{"formula": "Rb3GeS3", "sg": "C2/m", "xc": "r2SCAN+rVV10 shifted to the HSE06 gap", "direct optical absorption onset E_onset at 1 μm⁻¹ [eV]": 3.41, "computed onset energy in excess of the band gap Eg [eV]": 0.07, "direct optical absorption onset E_onset at 10 μm⁻¹ [eV]": 3.65, "α at 589 nm (direct transitions only) [per μm]": 0.00, "photovoltaic efficiency limit of a 0.5 μm film from direct optical transitions [%]": 1.6}
{"formula": "potassium erbium neptunium sulfide K3Er3NpS8", "sg": "R-3m", "xc": "r2SCAN+rVV10 shifted to the HSE06 gap", "remark": "4f levels left out", "direct optical absorption onset E_onset at 1 μm⁻¹ [eV]": 3.19, "computed onset energy in excess of the band gap Eg [eV]": 0.21, "direct optical absorption onset E_onset at 10 μm⁻¹ [eV]": 4.06, "α at 589 nm (direct transitions only) [per μm]": 0.00, "photovoltaic efficiency limit of a 0.5 μm film from direct optical transitions [%]": 1.3}
{"formula": "rubidium iridium cadmium hydride RbIrCdH6", "sg": "P312", "xc": "r2SCAN shifted to the HSE06 gap + SOC", "direct optical absorption onset E_onset at 1 μm⁻¹ [eV]": 3.99, "computed onset energy in excess of the band gap Eg [eV]": 0.34, "direct optical absorption onset E_onset at 10 μm⁻¹ [eV]": 4.94, "α at 589 nm (direct transitions only) [per μm]": 0.00, "photovoltaic efficiency limit of a 0.5 μm film from direct optical transitions [%]": 0.0}
{"formula": "rubidium nickel oxide Rb3NiO3", "sg": "C2/m", "xc": "r2SCAN+U shifted to the HSE06 gap", "direct optical absorption onset E_onset at 1 μm⁻¹ [eV]": 3.15, "computed onset energy in excess of the band gap Eg [eV]": 0.32, "direct optical absorption onset E_onset at 10 μm⁻¹ [eV]": 3.47, "α at 589 nm (direct transitions only) [per μm]": 0.00, "photovoltaic efficiency limit of a 0.5 μm film from direct optical transitions [%]": 3.5}
{"formula": "C12H12BiCl3N2", "sg": "P-1", "xc": "r2SCAN+rVV10 shifted to the HSE06 gap", "direct optical absorption onset E_onset at 1 μm⁻¹ [eV]": 4.47, "computed onset energy in excess of the band gap Eg [eV]": 0.17, "direct optical absorption onset E_onset at 10 μm⁻¹ [eV]": 5.17, "α at 589 nm (direct transitions only) [per μm]": 0.00, "photovoltaic efficiency limit of a 0.5 μm film from direct optical transitions [%]": 0.0}
{"formula": "Y2NaSbO6", "sg": "R3", "xc": "r2SCAN shifted to the HSE06 gap", "direct optical absorption onset E_onset at 1 μm⁻¹ [eV]": 5.47, "computed onset energy in excess of the band gap Eg [eV]": 0.31, "direct optical absorption onset E_onset at 10 μm⁻¹ [eV]": 6.01, "α at 589 nm (direct transitions only) [per μm]": 0.00, "photovoltaic efficiency limit of a 0.5 μm film from direct optical transitions [%]": 0.0}
{"formula": "barium carbonate (BaCO3)", "sg": "C2/c", "xc": "r2SCAN shifted to the HSE06 gap", "direct optical absorption onset E_onset at 1 μm⁻¹ [eV]": 7.12, "computed onset energy in excess of the band gap Eg [eV]": 0.78, "direct optical absorption onset E_onset at 10 μm⁻¹ [eV]": 7.86, "α at 589 nm (direct transitions only) [per μm]": 0.00, "photovoltaic efficiency limit of a 0.5 μm film from direct optical transitions [%]": 0.0}
{"formula": "BiLaCaBaO6", "sg": "P42/nnm", "xc": "r2SCAN shifted to the HSE06 gap", "direct optical absorption onset E_onset at 1 μm⁻¹ [eV]": 4.15, "computed onset energy in excess of the band gap Eg [eV]": 0.31, "direct optical absorption onset E_onset at 10 μm⁻¹ [eV]": 4.38, "α at 589 nm (direct transitions only) [per μm]": 0.00, "photovoltaic efficiency limit of a 0.5 μm film from direct optical transitions [%]": 0.0}
{"formula": "francium strontium niobium oxide FrSr2Nb3O10", "sg": "P4/mmm", "xc": "r2SCAN shifted to the HSE06 gap", "direct optical absorption onset E_onset at 1 μm⁻¹ [eV]": 4.01, "computed onset energy in excess of the band gap Eg [eV]": 1.14, "direct optical absorption onset E_onset at 10 μm⁻¹ [eV]": 5.00, "α at 589 nm (direct transitions only) [per μm]": 0.00, "photovoltaic efficiency limit of a 0.5 μm film from direct optical transitions [%]": 0.0}
{"formula": "bismuth hafnium niobium oxide Bi3HfNbO9", "sg": "P21", "xc": "r2SCAN shifted to the HSE06 gap + SOC", "direct optical absorption onset E_onset at 1 μm⁻¹ [eV]": 3.94, "computed onset energy in excess of the band gap Eg [eV]": 0.27, "direct optical absorption onset E_onset at 10 μm⁻¹ [eV]": 4.40, "α at 589 nm (direct transitions only) [per μm]": 0.00, "photovoltaic efficiency limit of a 0.5 μm film from direct optical transitions [%]": 0.1}
{"formula": "cesium chloride CsCl3", "sg": "Pnma", "xc": "r2SCAN+rVV10 shifted to the HSE06 gap", "direct optical absorption onset E_onset at 1 μm⁻¹ [eV]": 3.95, "computed onset energy in excess of the band gap Eg [eV]": 0.08, "direct optical absorption onset E_onset at 10 μm⁻¹ [eV]": 4.62, "α at 589 nm (direct transitions only) [per μm]": 0.00, "photovoltaic efficiency limit of a 0.5 μm film from direct optical transitions [%]": 0.0}
{"formula": "KBeInCl4", "sg": "P21/m", "xc": "r2SCAN+rVV10 shifted to the HSE06 gap", "direct optical absorption onset E_onset at 1 μm⁻¹ [eV]": 4.90, "computed onset energy in excess of the band gap Eg [eV]": 0.10, "direct optical absorption onset E_onset at 10 μm⁻¹ [eV]": 4.97, "α at 589 nm (direct transitions only) [per μm]": 0.00, "photovoltaic efficiency limit of a 0.5 μm film from direct optical transitions [%]": 0.0}
{"formula": "Ba2SrPbS4", "sg": "Imma", "xc": "r2SCAN shifted to the HSE06 gap + SOC", "direct optical absorption onset E_onset at 1 μm⁻¹ [eV]": 2.87, "computed onset energy in excess of the band gap Eg [eV]": 0.04, "direct optical absorption onset E_onset at 10 μm⁻¹ [eV]": 3.30, "α at 589 nm (direct transitions only) [per μm]": 0.00, "photovoltaic efficiency limit of a 0.5 μm film from direct optical transitions [%]": 6.0}
{"formula": "C8H4Cu3IN8", "sg": "C2/m", "xc": "r2SCAN+rVV10 shifted to the HSE06 gap", "direct optical absorption onset E_onset at 1 μm⁻¹ [eV]": 3.19, "computed onset energy in excess of the band gap Eg [eV]": 0.12, "direct optical absorption onset E_onset at 10 μm⁻¹ [eV]": 3.70, "α at 589 nm (direct transitions only) [per μm]": 0.00, "photovoltaic efficiency limit of a 0.5 μm film from direct optical transitions [%]": 2.7}
{"formula": "Y(OH)3", "sg": "R-3", "xc": "r2SCAN shifted to the HSE06 gap", "direct optical absorption onset E_onset at 1 μm⁻¹ [eV]": 6.92, "computed onset energy in excess of the band gap Eg [eV]": 0.21, "direct optical absorption onset E_onset at 10 μm⁻¹ [eV]": 7.80, "α at 589 nm (direct transitions only) [per μm]": 0.00, "photovoltaic efficiency limit of a 0.5 μm film from direct optical transitions [%]": 0.0}
{"formula": "CaMgMnF6", "sg": "P-31c", "xc": "r2SCAN+U shifted to the HSE06 gap", "direct optical absorption onset E_onset at 1 μm⁻¹ [eV]": 7.50, "computed onset energy in excess of the band gap Eg [eV]": 1.43, "direct optical absorption onset E_onset at 10 μm⁻¹ [eV]": 8.82, "α at 589 nm (direct transitions only) [per μm]": 0.00, "photovoltaic efficiency limit of a 0.5 μm film from direct optical transitions [%]": 0.0}
{"formula": "copper zinc tungsten oxide CuZn2WO6", "sg": "P1", "xc": "r2SCAN shifted to the HSE06 gap", "direct optical absorption onset E_onset at 1 μm⁻¹ [eV]": 3.57, "computed onset energy in excess of the band gap Eg [eV]": 0.11, "direct optical absorption onset E_onset at 10 μm⁻¹ [eV]": 3.59, "α at 589 nm (direct transitions only) [per μm]": 0.00, "photovoltaic efficiency limit of a 0.5 μm film from direct optical transitions [%]": 0.7}
{"formula": "Al2Si2O9H4", "sg": "Cc", "xc": "r2SCAN+rVV10 shifted to the HSE06 gap", "direct optical absorption onset E_onset at 1 μm⁻¹ [eV]": 7.28, "computed onset energy in excess of the band gap Eg [eV]": 0.21, "direct optical absorption onset E_onset at 10 μm⁻¹ [eV]": 9.21, "α at 589 nm (direct transitions only) [per μm]": 0.00, "photovoltaic efficiency limit of a 0.5 μm film from direct optical transitions [%]": 0.0}
{"formula": "NH4LuCl4", "sg": "C2/c", "xc": "r2SCAN+rVV10 shifted to the HSE06 gap", "direct optical absorption onset E_onset at 1 μm⁻¹ [eV]": 6.47, "computed onset energy in excess of the band gap Eg [eV]": 0.17, "direct optical absorption onset E_onset at 10 μm⁻¹ [eV]": 6.96, "α at 589 nm (direct transitions only) [per μm]": 0.00, "photovoltaic efficiency limit of a 0.5 μm film from direct optical transitions [%]": 0.0}
{"formula": "manganese dioxide (MnO2)", "sg": "P63mc", "xc": "r2SCAN+U+rVV10 shifted to the HSE06 gap", "direct optical absorption onset E_onset at 1 μm⁻¹ [eV]": 3.47, "computed onset energy in excess of the band gap Eg [eV]": 0.16, "direct optical absorption onset E_onset at 10 μm⁻¹ [eV]": 3.81, "α at 589 nm (direct transitions only) [per μm]": 0.00, "photovoltaic efficiency limit of a 0.5 μm film from direct optical transitions [%]": 1.3}
{"formula": "zinc cobalt fluoride Zn2CoF6", "sg": "R3", "xc": "r2SCAN+U shifted to the HSE06 gap", "direct optical absorption onset E_onset at 1 μm⁻¹ [eV]": 6.03, "computed onset energy in excess of the band gap Eg [eV]": 1.56, "direct optical absorption onset E_onset at 10 μm⁻¹ [eV]": 7.29, "α at 589 nm (direct transitions only) [per μm]": 0.00, "photovoltaic efficiency limit of a 0.5 μm film from direct optical transitions [%]": 0.0}
{"formula": "TlYGeS4", "sg": "P21/m", "xc": "r2SCAN+rVV10 shifted to the HSE06 gap", "direct optical absorption onset E_onset at 1 μm⁻¹ [eV]": 3.30, "computed onset energy in excess of the band gap Eg [eV]": 0.44, "direct optical absorption onset E_onset at 10 μm⁻¹ [eV]": 3.93, "α at 589 nm (direct transitions only) [per μm]": 0.00, "photovoltaic efficiency limit of a 0.5 μm film from direct optical transitions [%]": 2.9}
{"formula": "C12H16CoN6O2S2", "sg": "P-1", "xc": "r2SCAN+rVV10 shifted to the HSE06 gap", "direct optical absorption onset E_onset at 1 μm⁻¹ [eV]": 3.25, "computed onset energy in excess of the band gap Eg [eV]": 0.25, "direct optical absorption onset E_onset at 10 μm⁻¹ [eV]": 4.14, "α at 589 nm (direct transitions only) [per μm]": 0.00, "photovoltaic efficiency limit of a 0.5 μm film from direct optical transitions [%]": 2.6}
{"formula": "thallium manganese indium chloride TlMn2In2Cl7", "sg": "C2/m", "xc": "r2SCAN+U+rVV10 shifted to the HSE06 gap", "direct optical absorption onset E_onset at 1 μm⁻¹ [eV]": 4.08, "computed onset energy in excess of the band gap Eg [eV]": 0.10, "direct optical absorption onset E_onset at 10 μm⁻¹ [eV]": 4.40, "α at 589 nm (direct transitions only) [per μm]": 0.00, "photovoltaic efficiency limit of a 0.5 μm film from direct optical transitions [%]": 0.0}
{"formula": "C14H14O2S", "sg": "Pc", "xc": "r2SCAN+rVV10 shifted to the HSE06 gap", "direct optical absorption onset E_onset at 1 μm⁻¹ [eV]": 4.84, "computed onset energy in excess of the band gap Eg [eV]": 0.05, "direct optical absorption onset E_onset at 10 μm⁻¹ [eV]": 4.89, "α at 589 nm (direct transitions only) [per μm]": 0.00, "photovoltaic efficiency limit of a 0.5 μm film from direct optical transitions [%]": 0.0}
{"formula": "copper beryllium chloride CuBe2Cl6", "sg": "C2/c", "xc": "r2SCAN+rVV10 shifted to the HSE06 gap", "direct optical absorption onset E_onset at 1 μm⁻¹ [eV]": 2.94, "computed onset energy in excess of the band gap Eg [eV]": 0.08, "direct optical absorption onset E_onset at 10 μm⁻¹ [eV]": 2.97, "α at 589 nm (direct transitions only) [per μm]": 0.00, "photovoltaic efficiency limit of a 0.5 μm film from direct optical transitions [%]": 5.0}
{"formula": "RbYSeS", "sg": "P63mc", "xc": "r2SCAN+rVV10 shifted to the HSE06 gap", "direct optical absorption onset E_onset at 1 μm⁻¹ [eV]": 3.70, "computed onset energy in excess of the band gap Eg [eV]": 0.75, "direct optical absorption onset E_onset at 10 μm⁻¹ [eV]": 3.82, "α at 589 nm (direct transitions only) [per μm]": 0.00, "photovoltaic efficiency limit of a 0.5 μm film from direct optical transitions [%]": 0.4}
{"formula": "Pr2SbO5F", "sg": "P21/c", "xc": "r2SCAN shifted to the HSE06 gap", "remark": "4f levels left out", "direct optical absorption onset E_onset at 1 μm⁻¹ [eV]": 5.84, "computed onset energy in excess of the band gap Eg [eV]": 0.25, "direct optical absorption onset E_onset at 10 μm⁻¹ [eV]": 6.06, "α at 589 nm (direct transitions only) [per μm]": 0.00, "photovoltaic efficiency limit of a 0.5 μm film from direct optical transitions [%]": 0.0}
{"formula": "RbAgTeCl6", "sg": "P312", "xc": "r2SCAN shifted to the HSE06 gap + SOC", "direct optical absorption onset E_onset at 1 μm⁻¹ [eV]": 3.39, "computed onset energy in excess of the band gap Eg [eV]": 0.06, "direct optical absorption onset E_onset at 10 μm⁻¹ [eV]": 3.88, "α at 589 nm (direct transitions only) [per μm]": 0.00, "photovoltaic efficiency limit of a 0.5 μm film from direct optical transitions [%]": 1.7}
{"formula": "Pr2Be2SiO7", "sg": "P-421m", "xc": "r2SCAN shifted to the HSE06 gap", "remark": "4f levels left out", "direct optical absorption onset E_onset at 1 μm⁻¹ [eV]": 6.81, "computed onset energy in excess of the band gap Eg [eV]": 0.21, "direct optical absorption onset E_onset at 10 μm⁻¹ [eV]": 7.17, "α at 589 nm (direct transitions only) [per μm]": 0.00, "photovoltaic efficiency limit of a 0.5 μm film from direct optical transitions [%]": 0.0}
{"formula": "C18H14Cl2N2Zn", "sg": "P-1", "xc": "r2SCAN+rVV10 shifted to the HSE06 gap", "direct optical absorption onset E_onset at 1 μm⁻¹ [eV]": 3.77, "computed onset energy in excess of the band gap Eg [eV]": 0.09, "direct optical absorption onset E_onset at 10 μm⁻¹ [eV]": 3.89, "α at 589 nm (direct transitions only) [per μm]": 0.00, "photovoltaic efficiency limit of a 0.5 μm film from direct optical transitions [%]": 0.4}
{"formula": "potassium dysprosium magnesium bromide KDyMgBr6", "sg": "P-31c", "xc": "r2SCAN+rVV10 shifted to the HSE06 gap", "remark": "4f levels left out", "direct optical absorption onset E_onset at 1 μm⁻¹ [eV]": 5.69, "computed onset energy in excess of the band gap Eg [eV]": 0.10, "direct optical absorption onset E_onset at 10 μm⁻¹ [eV]": 5.77, "α at 589 nm (direct transitions only) [per μm]": 0.00, "photovoltaic efficiency limit of a 0.5 μm film from direct optical transitions [%]": 0.0}